First-principles data

With PBE, we obtain for YAlO₃ in Imma (+0.75% axial strain in the [001] direction) a hole effective mass (harmonic mean over directions) of 0.996 m_0, an elastic strain energy of 0.648 meV/atom and an applied uniaxial stress (σ > 0 for tension) of 2.677 GPa. Measurements on TiO2 (anatase, I41/amd) find a hole mass of 0.8 m_e. Calculations on TiO₂ in P6₂22 with r2SCAN (remark: doubtful) yield a hole effective mass (harmonic mean over directions) of 1.691 m_0.